Computed values

non-crystalline HfO2 with 6.7 surface OH groups per square nanometer, reaction O-H* + HfCpCl3 → O-HfCl3* + CpH (HfCpCl3 = trichloro(cyclopentadienyl)hafnium) at a full inhibitor layer of acetylacetone (enol) (bound by Hacac + OH* → C5H7O2* + H2O; 3.3 per nm²), 1.19 nm² cell, gas at 10 Pa
functional: transition-state theory on optB88-vdW//r2SCAN+rVV10
remark: not checked against measurements; a surface atom is drawn up, over an unknown barrier; an unconfirmed saddle; one patch of a glass that a learned potential made; with estimated vibrations
log10 of the net rate per site in s⁻¹, ignoring competing reactions (150 °C): -18.0
log10 of the net rate per site in s⁻¹, ignoring competing reactions (250 °C): -14.9
log10 of the net rate per site in s⁻¹, ignoring competing reactions (350 °C): -12.8

amorphous MoO3 with 4.1 OH per nm² (a model of molybdenum's native oxide), reaction Ru(EtCp)2 → C14H17Ru* + H* (by C-H scission; Ru(EtCp)2 = bis(ethylcyclopentadienyl)ruthenium) at a full inhibitor layer of ethanol (bound by EtOH + OH* → C2H5O* + H2O; 3.4 per nm²), less one molecule per cell,, 1.46 nm² cell
functional: optB88-vdW//r2SCAN+rVV10
remark: not checked against measurements; from a constrained structure, not a true saddle; its electronic state is in doubt; one patch of a glass that a learned potential made
transition-state energy (relative to the separated reactants): 0.08 eV
shift of the transition-state energy by the inhibitor (inhibited less uninhibited surface, each at its best site): 0.20 eV

(2×1)-reconstructed Si0.5Ge0.5(100) with each dimer atom capped by one H, reaction Si-H* + SiH3Cl → Si-Cl* + SiH4, 1.22 nm² cell
functional: HSE06-D3(BJ)//r2SCAN+rVV10
remark: r2SCAN+rVV10 missed its lab check on barriers; one random arrangement of the alloy
activation barrier (from the adsorbed state): 1.70 eV
transition-state energy (relative to the separated reactants): 1.29 eV

Ge(100)-2×1:H, with a single H on every dimer atom, bis(ethylcyclopentadienyl)ruthenium adsorbed, 1.28 nm² cell
functional: transition-state theory on HSE06-D3(BJ)//r2SCAN+rVV10
remark: not checked against measurements
Arrhenius activation energy of molecular desorption (250 °C): 0.75 eV
log10 of the rate constant of molecular desorption in s⁻¹ (150 °C): 8.3
log10 of the rate constant of molecular desorption in s⁻¹ (250 °C): 10.1
log10 of the rate constant of molecular desorption in s⁻¹ (350 °C): 11.2
log10 of the rate constant of molecular desorption in s⁻¹ (450 °C): 12.0

non-crystalline SiO2 with 4.1 surface OH groups per square nanometer, reaction O-H* + Ru(tmm)(CO)3 → O-Ru(CO)3(tmm·H)* (Ru(tmm)(CO)3 = tricarbonyl(trimethylenemethane)ruthenium) at a full inhibitor layer of (dimethylamino)dimethyl(3,3,3-trifluoropropyl)silane (bound by SiMe2(C2H4CF3)(NMe2) + H* → SiC5H10F3* + C2H7N; 2.1 per nm²), less one molecule per cell,, 1.45 nm² cell
functional: r2SCAN+rVV10
remark: one patch of a glass that a learned potential made; the slab has a lower form
Bader charge of the reacting O atom at the transition state: -1.50 e
Bader charge of the reacting H atom at the transition state: 0.31 e
Bader charge of the reacting Ru atom at the transition state: 0.98 e
Bader charge of the reacting C atom at the transition state: -0.20 e

clean TiN(100), reaction [CH2O3S]H* + RuO4 → [CH2O3S]ORuO2(OH)* at a full inhibitor layer of methanesulfonic acid (bound by MeSO3H → CH3SO3* + ½ H2; 5.6 per nm²), 1.78 nm² cell
functional: optB88-vdW//r2SCAN+rVV10
remark: not checked against measurements; an unconfirmed saddle; its electronic state is in doubt; the adsorbed precursor is ionized, so this holds only at about one per cell
activation barrier (from the adsorbed state): 1.64 eV

amorphous WO3 with 4.1 OH per nm² (a model of tungsten's native oxide), reaction C5H13O3Si* + H2 → C5H14O3Si + H* at a full inhibitor layer of trimethoxy(propyl)silane (bound by Si(nPr)(OMe)3 + H* → SiC5H13O2* + CH4O; 2.0 per nm²), 1.46 nm² cell
functional: rev-vdW-DF2//r2SCAN+rVV10
remark: r2SCAN+rVV10 missed its lab check on layers' densities and losses; one patch of a glass that a learned potential made; the adsorbed and transition states count from slightly different forms of the surface; the reference surface relaxed to a lower form
activation barrier (from the adsorbed state): 2.04 eV

bare cubic TaN(100), distorted, (cyclopentadienyl)tris(dimethylamido)hafnium adsorbed, 1.54 nm² cell
functional: transition-state theory on rev-vdW-DF2//r2SCAN+rVV10
remark: not checked against measurements; a structure isn't fully relaxed; includes a rearrangement of the surface; its electronic state is in doubt; the ideal slab's distortion is peculiar to this cell
Arrhenius activation energy of molecular desorption (250 °C): 2.71 eV
log10 of the rate constant of molecular desorption in s⁻¹ (150 °C): -8.7
log10 of the rate constant of molecular desorption in s⁻¹ (250 °C): -2.5
log10 of the rate constant of molecular desorption in s⁻¹ (350 °C): 1.6
log10 of the rate constant of molecular desorption in s⁻¹ (450 °C): 4.6

bare TiSi2 (C54) (001), tricarbonyl(trimethylenemethane)ruthenium adsorbed on a full inhibitor layer of bis(dimethylamino)dimethylsilane (bound by SiMe2(NMe2)2 → SiC4H12N* + C2H6N*; 1.3 per nm²), 1.57 nm² cell
functional: transition-state theory on optB88-vdW//r2SCAN+rVV10
remark: not checked against measurements; the adsorbed molecule has taken so much charge that it has all but reacted; the slab has a lower form; with estimated vibrations
Arrhenius activation energy of molecular desorption (250 °C): 1.39 eV
log10 of the rate constant of molecular desorption in s⁻¹ (150 °C): 2.7
log10 of the rate constant of molecular desorption in s⁻¹ (250 °C): 5.9
log10 of the rate constant of molecular desorption in s⁻¹ (350 °C): 8.0

bare (110) face of tungsten, reaction WF6 → WF5* + F* at a full inhibitor layer of aniline (bound by aniline → C6H6N* + ½ H2; 2.7 per nm²), less one molecule per cell,, 1.48 nm² cell
functional: optB88-vdW//r2SCAN+rVV10
remark: not checked against measurements
transition-state energy (relative to the separated reactants): -2.91 eV
activation barrier (from the adsorbed state): 0.13 eV
shift of the transition-state energy by the inhibitor (inhibited less uninhibited surface, each at its best site): -1.26 eV
reaction energy (from the separated reactants to the adsorbed products): -3.04 eV

bare (0001) face of ruthenium, reaction Ru(EtCp)2 → C14H17Ru* + H* (by C-H scission; Ru(EtCp)2 = bis(ethylcyclopentadienyl)ruthenium) at a full inhibitor layer of phenylphosphonic acid (bound by PhPO3H2 → PC6H6O3* + ½ H2; 1.9 per nm²), 1.57 nm² cell, gas at 10 Pa
functional: transition-state theory on optB88-vdW//r2SCAN+rVV10
remark: not checked against measurements; with estimated vibrations
Arrhenius activation energy of the reaction from the adsorbed state (250 °C): 1.75 eV
log10 of the rate constant of the reaction from the adsorbed state in s⁻¹ (250 °C): -4.0
log10 of the reverse rate constant in s⁻¹ (250 °C): 10.7
log10 of the reaction probability per collision (250 °C): -11.3

bare Cu(111) versus amorphous HfO2 with 6.7 OH per nm², initial uptake of bis(cyclopentadienyl)dimethylhafnium with no inhibitor, precursor at 10 Pa
functional: transition-state theory on optB88-vdW//r2SCAN+rVV10 (no better than guessing on published processes)
remark: r2SCAN+rVV10 missed its lab check on sticking probabilities; first steps on ideal surfaces, not a film's selectivity; one patch of a glass that a learned potential made; the limits are for a further step that takes 1 s or no time; this approach missed its lab check on selectivity; uptake on Cu(111) may be too high
lower limit of log10 of the uptake rate on Cu(111) over that on HfO2 (150 °C): -9.4
lower limit of log10 of the uptake rate on Cu(111) over that on HfO2 (250 °C): -6.0
lower limit of log10 of the uptake rate on Cu(111) over that on HfO2 (350 °C): -4.7
upper limit of log10 of the uptake rate on Cu(111) over that on HfO2 (150 °C): -4.0
upper limit of log10 of the uptake rate on Cu(111) over that on HfO2 (250 °C): -3.1
upper limit of log10 of the uptake rate on Cu(111) over that on HfO2 (350 °C): -2.5

bare Mo(110) versus GaN(0001), with OH on three in four of the top Ga atoms and H2O on the rest, initial uptake of MoO2Cl2 with no inhibitor, precursor at 10 Pa
functional: transition-state theory on optB88-vdW//r2SCAN+rVV10 (no better than guessing on published processes)
remark: r2SCAN+rVV10 missed its lab check on sticking probabilities; first steps on ideal surfaces, not a film's selectivity; the limits are for a further step that takes 1 s or no time; the slab has a lower form; this approach missed its lab check on selectivity; uptake on GaN may be too low; uptake on Mo(110) may be too high
lower limit of log10 of the uptake rate on Mo(110) over that on GaN (250 °C): 0.8
lower limit of log10 of the uptake rate on Mo(110) over that on GaN (400 °C): 2.1
lower limit of log10 of the uptake rate on Mo(110) over that on GaN (550 °C): 2.9
upper limit of log10 of the uptake rate on Mo(110) over that on GaN (250 °C): 4.0
upper limit of log10 of the uptake rate on Mo(110) over that on GaN (400 °C): 4.6
upper limit of log10 of the uptake rate on Mo(110) over that on GaN (550 °C): 5.0

amorphous Si3N4 with F and NH surface densities of 4.3 and 4.3 nm⁻², respectively, reaction Ru(dmbd)(CO)3 → RuC9H10O3* (in which the surface's Si-N bond parts; Ru(dmbd)(CO)3 = tricarbonyl(2,3-dimethylbutadiene)ruthenium), 1.16 nm² cell
functional: ωB97M-V//r2SCAN+rVV10
remark: not checked against measurements; its edge-sharing tetrahedra may be unusually reactive; one patch of a glass that a learned potential made; the slab has a lower form
reaction energy (from the separated reactants to the adsorbed products): -0.32 eV

AlN(0001) with 0.75 ML NH2 + 0.25 ML NH3 on the surface Al atoms, reaction N-H* + MoOCl4 → N-MoOCl3* + HCl, 1.00 nm² cell
functional: rev-vdW-DF2//r2SCAN+rVV10
remark: not checked against measurements; the polar slab has an unscreened field
reaction energy (from the separated reactants to the separated products, with the surface annealed): -0.81 eV

bare (110) face of molybdenum, reaction Si(NCO)4 → Si(NCO)3* + NCO* at a full inhibitor layer of butanethiol (bound by BuSH → C4H9S* + ½ H2; 5.9 per nm²), less one molecule per cell,, 1.54 nm² cell
functional: rev-vdW-DF2//r2SCAN+rVV10
remark: not checked against measurements; the inhibitors move aside, over an unknown barrier; the top may be a constrained point on the way into the layer
transition-state energy (relative to the separated reactants): 0.93 eV
shift of the transition-state energy by the inhibitor (inhibited less uninhibited surface, each at its best site): 4.67 eV